First-principles data

Calculations on the reaction O-[C3H9Si]* + Co(iPr-amd)2 → O-Co(iPr-amd)* + [C3H9Si]iPr-amd (Co(iPr-amd)2 = bis(N,N'-diisopropylacetamidinato)cobalt) at a full inhibitor layer of (dimethylamino)trimethylsilane (bound by SiMe3(NMe2) + H* → SiC3H9* + C2H7N; 0.7 per nm²) on methyl-terminated amorphous SiO₂ with residual OH (2.8 Si-CH₃ and 1.4 OH per nm²), a model of SiOCH (1.45 nm² supercell, gas pressure 10 Pa) with transition-state theory on optB88-vdW//r2SCAN+rVV10 (remark: not checked against measurements; one patch of a glass that a learned potential made; the slab may have a lower form; with estimated vibrations) yield a log10 of the net rate per site in s⁻¹ at 150 °C, for this reaction in the absence of competing ones of -19.3, a log10 of the net rate per site in s⁻¹ at 250 °C, for this reaction in the absence of competing ones of -16.5 and a log10 of the net rate per site in s⁻¹ at 350 °C, for this reaction in the absence of competing ones of -14.6.
Calculations on the reaction O-H* + HfCl4 → O-HfCl3* + HCl at a full inhibitor layer of imidazole (bound by imidazole + OH* → C3H3N2* + H2O; 3.3 per nm²) on amorphous HfO₂ with 6.7 OH/nm² (1.19 nm² supercell, gas pressure 10 Pa) with transition-state theory on rev-vdW-DF2//r2SCAN+rVV10 (remark: not checked against measurements; an unconfirmed saddle; one patch of a glass that a learned potential made; the separated products may be too high; with estimated vibrations) yield a log10 of the net rate per site in s⁻¹ at 150 °C, for this reaction in the absence of competing ones of -2.0, a log10 of the net rate per site in s⁻¹ at 250 °C, for this reaction in the absence of competing ones of 0.9 and a log10 of the net rate per site in s⁻¹ at 350 °C, for this reaction in the absence of competing ones of 2.8.
Calculations on the reaction Hf(NMe2)4 → Hf(NMe2)3* + NMe2* (Hf(NMe2)4 = tetrakis(dimethylamido)hafnium) at a full inhibitor layer of CF3C2H4SH (bound by CF3C2H4SH → C3H4SF3* + ½ H2; 5.7 per nm²), less one molecule per cell, on clean ruthenium (0001) surface (1.57 nm² supercell, gas pressure 10 Pa) with transition-state theory on r2SCAN+rVV10 (remark: not checked against measurements; a surface atom is drawn up, over an unknown barrier; from a constrained structure, not a true saddle; the final products' energy is unknown; the reference layer relaxed to a lower form; with estimated vibrations) yield a log10 of the net rate per site in s⁻¹ at 150 °C, for this reaction in the absence of competing ones of -71.8, a log10 of the net rate per site in s⁻¹ at 250 °C, for this reaction in the absence of competing ones of -59.4 and a log10 of the net rate per site in s⁻¹ at 350 °C, for this reaction in the absence of competing ones of -50.9.
With transition-state theory on r2SCAN+rVV10, we obtain for the reaction [I]* + Ru(EtCp)2 → EtCp* + [I]Ru(EtCp) (Ru(EtCp)2 = bis(ethylcyclopentadienyl)ruthenium) at a full inhibitor layer of iodoethane (bound by EtI → C2H5* + I*; 1.7 per nm²) on bare (100) face of TiN (1.78 nm² supercell, gas pressure 10 Pa) (remark: not checked against measurements; no saddle was found; the products lie above the transition state; with estimated vibrations) a log10 of the net rate per site in s⁻¹ at 150 °C, for this reaction in the absence of competing ones of -27.3, a log10 of the net rate per site in s⁻¹ at 250 °C, for this reaction in the absence of competing ones of -18.9 and a log10 of the net rate per site in s⁻¹ at 350 °C, for this reaction in the absence of competing ones of -13.5.
With transition-state theory on r2SCAN+rVV10, we obtain for the reaction N-H* + HfCl4 → N-HfCl3* + HCl at a full inhibitor layer of octylphosphonic acid (bound by OctPO3H2 + NH2* → PC8H18O3* + NH3; 4.3 per nm²), less one molecule per cell, on a-Si₃N₄ with an areal density of 4.3 per nm² for NH₂ and 4.3 per nm² for NH (1.16 nm² supercell, gas pressure 10 Pa) (remark: not checked against measurements; its edge-sharing tetrahedra may be unusually reactive; one patch of a glass that a learned potential made; the reference layer relaxed to a lower form; the slab has a lower form; with estimated vibrations) a log10 of the net rate per site in s⁻¹ at 150 °C, for this reaction in the absence of competing ones of -13.5, a log10 of the net rate per site in s⁻¹ at 250 °C, for this reaction in the absence of competing ones of -11.3 and a log10 of the net rate per site in s⁻¹ at 350 °C, for this reaction in the absence of competing ones of -9.8.
With transition-state theory on rev-vdW-DF2//r2SCAN+rVV10, we obtain for the reaction Ru(acac)2(CO)2 → RuC12H14O6* (in which the surface's Si-Si bond parts; Ru(acac)2(CO)2 = bis(acetylacetonato)dicarbonylruthenium) on Si(100)-(2×1):H with one H per dimer atom (2.36 nm² supercell, gas pressure 10 Pa) (remark: this method missed its lab check on sticking probabilities; with estimated vibrations) a log10 of the net rate per site in s⁻¹ at 150 °C, for this reaction in the absence of competing ones of -21.6, a log10 of the net rate per site in s⁻¹ at 250 °C, for this reaction in the absence of competing ones of -17.8, a log10 of the net rate per site in s⁻¹ at 350 °C, for this reaction in the absence of competing ones of -15.3 and a log10 of the net rate per site in s⁻¹ at 450 °C, for this reaction in the absence of competing ones of -14.1.
With transition-state theory on r2SCAN+rVV10, we obtain for the reaction Ta(NtBu)(NMe2)3 → Ta(NtBu)(NMe2)2* + NMe2* (Ta(NtBu)(NMe2)3 = (tert-butylimido)tris(dimethylamido)tantalum) at a full inhibitor layer of aniline (bound by aniline → C6H6N* + ½ H2; 2.7 per nm²), less one molecule per cell, on clean tungsten (110) surface (1.48 nm² supercell, gas pressure 10 Pa) (remark: not checked against measurements; its electronic state is in doubt; the product can fall back, so it assumes a further step that takes 1 s; with estimated vibrations) a log10 of the net rate per site in s⁻¹ at 150 °C, for this reaction in the absence of competing ones of -6.0, a log10 of the net rate per site in s⁻¹ at 250 °C, for this reaction in the absence of competing ones of -8.5 and a log10 of the net rate per site in s⁻¹ at 350 °C, for this reaction in the absence of competing ones of -10.2.
With transition-state theory on rev-vdW-DF2//r2SCAN+rVV10, we obtain for the reaction [C8H18O3P]* + Ru(tmm)(CO)3 → [C8H18O3P]Ru(tmm)(CO)2* + CO (Ru(tmm)(CO)3 = tricarbonyl(trimethylenemethane)ruthenium) at a full inhibitor layer of octylphosphonic acid (bound by OctPO3H2 → PC8H18O3* + ½ H2; 5.4 per nm²) on clean copper (111) surface (1.48 nm² supercell, gas pressure 10 Pa) (remark: not checked against measurements; an inhibitor lifts off the surface, over an unknown barrier; from a constrained structure, not a true saddle; the final products' energy is unknown; with estimated vibrations) a log10 of the net rate per site in s⁻¹ at 150 °C, for this reaction in the absence of competing ones of -76.3, a log10 of the net rate per site in s⁻¹ at 250 °C, for this reaction in the absence of competing ones of -61.9 and a log10 of the net rate per site in s⁻¹ at 350 °C, for this reaction in the absence of competing ones of -52.1.
Calculations on the reaction Ru(dmbd)(CO)3 → Ru(dmbd)(CO)2* + CO (Ru(dmbd)(CO)3 = tricarbonyl(2,3-dimethylbutadiene)ruthenium) on amorphous Al₂O₃ bearing 7.2 fluorine atoms per square nanometer (1.11 nm² supercell, gas pressure 10 Pa) with transition-state theory on r2SCAN+rVV10 (remark: this method missed its lab check on sticking probabilities; one patch of a glass that a learned potential made; the slab has a lower form) yield a log10 of the net rate per site in s⁻¹ at 150 °C, for this reaction in the absence of competing ones of -5.3, a log10 of the net rate per site in s⁻¹ at 250 °C, for this reaction in the absence of competing ones of -4.4, a log10 of the net rate per site in s⁻¹ at 350 °C, for this reaction in the absence of competing ones of -3.9 and a log10 of the net rate per site in s⁻¹ at 450 °C, for this reaction in the absence of competing ones of -3.4.
With transition-state theory on HSE06-D3(BJ)//r2SCAN+rVV10, we obtain for the reaction Ru(tmm)(CO)3 → Ru(tmm)(CO)2* + CO (Ru(tmm)(CO)3 = tricarbonyl(trimethylenemethane)ruthenium) on Si₀.₅Ge₀.₅(100) carrying OH on the Si and H on the Ge of each dimer, alternately on either side of the row (1.22 nm² supercell, gas pressure 10 Pa) (remark: r2SCAN+rVV10 missed its lab check on sticking probabilities; one random arrangement of the alloy; with estimated vibrations) a log10 of the net rate per site in s⁻¹ at 150 °C, for this reaction in the absence of competing ones of -14.4, a log10 of the net rate per site in s⁻¹ at 250 °C, for this reaction in the absence of competing ones of -12.0, a log10 of the net rate per site in s⁻¹ at 350 °C, for this reaction in the absence of competing ones of -10.3 and a log10 of the net rate per site in s⁻¹ at 450 °C, for this reaction in the absence of competing ones of -9.1.
With transition-state theory on rev-vdW-DF2//r2SCAN+rVV10, we obtain for the reaction C4H9S* → C4H9* + S* at a full inhibitor layer of butanethiol (bound by BuSH + OH* → C4H9S* + H2O; 3.8 per nm²) on disordered RuO₂ adlayer on Ru(0001) with surface OH coverage of 3.8 per nm² (model of native RuOx on Ru) (1.57 nm² of surface per supercell) (remark: r2SCAN+rVV10 missed its lab check on layers' densities and losses; a structure isn't fully relaxed; its electronic state is in doubt; one patch of a glass that a learned potential made; the loss may only thin the layer; the product can fall back, so it assumes a further step that takes 1 s; the products may lie far above their lowest places; with estimated vibrations) a log10 of the net rate per site in s⁻¹ at 150 °C, for this reaction in the absence of competing ones of -13.6, a log10 of the net rate per site in s⁻¹ at 250 °C, for this reaction in the absence of competing ones of -11.1, a log10 of the net rate per site in s⁻¹ at 350 °C, for this reaction in the absence of competing ones of -9.3 and a log10 of the net rate per site in s⁻¹ at 450 °C, for this reaction in the absence of competing ones of -8.1.
With transition-state theory on HSE06-D3(BJ)//r2SCAN+rVV10, we obtain for the reaction MoCl5 → MoCl4* + Cl* at a full inhibitor layer of butylphosphonic acid (bound by BuPO3H2 + OH* → PC4H10O3* + H2O; 3.4 per nm²) on a-MoO₃ with 4.1 OH/nm² (Mo native oxide model) (1.46 nm² supercell, gas pressure 10 Pa) (remark: not checked against measurements; a lower path may exist; a product has no bond to the surface, and might desorb; a structure isn't fully relaxed; a surface atom is drawn up, over an unknown barrier; from a constrained structure, not a true saddle; its electronic state is in doubt; may be too low, as electrons probably enter the slab's coarsely sampled conduction band; one patch of a glass that a learned potential made; the product can fall back, so it assumes a further step that takes 1 s; with estimated vibrations) a log10 of the net rate per site in s⁻¹ at 250 °C, for this reaction in the absence of competing ones of -1.8, a log10 of the net rate per site in s⁻¹ at 400 °C, for this reaction in the absence of competing ones of -4.4 and a log10 of the net rate per site in s⁻¹ at 550 °C, for this reaction in the absence of competing ones of -6.1.
With transition-state theory on rev-vdW-DF2//r2SCAN+rVV10, we obtain for the reaction Mo(MeCp)(CO)2(NO) → Mo(CO)2(NO)* + MeCp* (Mo(MeCp)(CO)2(NO) = dicarbonyl(methylcyclopentadienyl)(nitrosyl)molybdenum) on amorphous Ta₂O₅ with 4.7 OH/nm² (1.27 nm² supercell, gas pressure 10 Pa) (remark: this method missed its lab check on sticking probabilities; one patch of a glass that a learned potential made; the product can fall back, so it assumes a further step that takes 1 s; the saddle may be that of another motion; the slab has a lower form; with estimated vibrations) a log10 of the net rate per site in s⁻¹ at 150 °C, for this reaction in the absence of competing ones of -13.0, a log10 of the net rate per site in s⁻¹ at 250 °C, for this reaction in the absence of competing ones of -13.4, a log10 of the net rate per site in s⁻¹ at 350 °C, for this reaction in the absence of competing ones of -13.6 and a log10 of the net rate per site in s⁻¹ at 450 °C, for this reaction in the absence of competing ones of -13.8.